When the (110) surface of Ti2Ru3Ni2Al3 (P4mm) (8.5 Å film) is calculated with HSE06, the N(E) within ~0.2 eV of E_F is 0.332 states/eV per atom.